| Compound | Space group | Functional | Result |
|---|---|---|---|
| TlEuOs₂O₈ | C2/c, no. 15 | r²SCAN | Tl 6s partial density of states at the Fermi level per eV per Tl atom 0.056; Tl 6p partial density of states at the Fermi level per eV per Tl atom 0.041; Eu 5d partial density of states at the Fermi level per eV per Eu atom 0.033; Eu 4f partial density of states at the Fermi level per eV per Eu atom 2.53; Os 5d partial density of states at the Fermi level per eV per Os atom 0.42; O 2p partial density of states at the Fermi level per eV per O atom 0.12 |
| SrPdZn2Sn | Imm2 | r²SCAN | Sr 4d partial density of states at the Fermi level per eV per Sr atom 0.49; Pd 4d partial density of states at the Fermi level per eV per Pd atom 0.23; Zn 3d partial density of states at the Fermi level per eV per Zn atom 0.009; Sn 5s partial density of states at the Fermi level per eV per Sn atom 0.041; Sn 5p partial density of states at the Fermi level per eV per Sn atom 0.56 |
| NiFeCr₄S₈ | F4̄3m, no. 216 | r²SCAN | Ni 3d partial density of states at the Fermi level per eV per Ni atom 0.36; Fe 3d partial density of states at the Fermi level per eV per Fe atom 0.21; Cr 3d partial density of states at the Fermi level per eV per Cr atom 0.043; S 3p partial density of states at the Fermi level per eV per S atom 0.021 |
| Hf4MoIr3 | I4/mmm | r²SCAN | Hf 5d partial density of states at the Fermi level per eV per Hf atom 0.27; Mo 4d partial density of states at the Fermi level per eV per Mo atom 0.20; Ir 5d partial density of states at the Fermi level per eV per Ir atom 0.30 |
| SrRhZn₂ | Cmcm, no. 63 | r²SCAN | Sr 4d partial density of states at the Fermi level per eV per Sr atom 0.52; Rh 4d partial density of states at the Fermi level per eV per Rh atom 0.50; Zn 3d partial density of states at the Fermi level per eV per Zn atom 0.012 |
| Nd2Rh2In | P4/mbm | r²SCAN | Nd 5d partial density of states at the Fermi level per eV per Nd atom 0.57; Rh 4d partial density of states at the Fermi level per eV per Rh atom 0.51; In 5s partial density of states at the Fermi level per eV per In atom 0.060; In 5p partial density of states at the Fermi level per eV per In atom 0.39 |
| W₃NiP₄ | Pm, no. 6 | r²SCAN | W 5d partial density of states at the Fermi level per eV per W atom 1.02; Ni 3d partial density of states at the Fermi level per eV per Ni atom 0.66; P 3p partial density of states at the Fermi level per eV per P atom 0.15 |
| LaScPd₂Si₂ | P3̄m1, no. 164 | r²SCAN | La 5d partial density of states at the Fermi level per eV per La atom 0.55; La 4f partial density of states at the Fermi level per eV per La atom 0.069; Sc 3d partial density of states at the Fermi level per eV per Sc atom 0.36; Pd 4d partial density of states at the Fermi level per eV per Pd atom 0.19; Si 3p partial density of states at the Fermi level per eV per Si atom 0.35 |
| RhPtAl2 | P4/mmm | r²SCAN | Pt 5d partial density of states at the Fermi level per eV per Pt atom 0.22; Rh 4d partial density of states at the Fermi level per eV per Rh atom 0.66; Al 3p partial density of states at the Fermi level per eV per Al atom 0.23 |
| Ba₆NSe₂I₃ | C2/m, no. 12 | r²SCAN+rVV10 | Ba 5d partial density of states at the Fermi level per eV per Ba atom 0.82; N 2p partial density of states at the Fermi level per eV per N atom 0.033; Se 4p partial density of states at the Fermi level per eV per Se atom 0.044; I 5p partial density of states at the Fermi level per eV per I atom 0.040 |
| Y₃PtSn₃ | C2/m, no. 12 | r²SCAN | Y 4d partial density of states at the Fermi level per eV per Y atom 0.76; Pt 5d partial density of states at the Fermi level per eV per Pt atom 0.22; Sn 5s partial density of states at the Fermi level per eV per Sn atom 0.018; Sn 5p partial density of states at the Fermi level per eV per Sn atom 0.31 |
| CaPd₂Sn | R3̄m, no. 166 | r²SCAN | Ca 3d partial density of states at the Fermi level per eV per Ca atom 0.24; Pd 4d partial density of states at the Fermi level per eV per Pd atom 0.25; Sn 5s partial density of states at the Fermi level per eV per Sn atom 0.042; Sn 5p partial density of states at the Fermi level per eV per Sn atom 0.74 |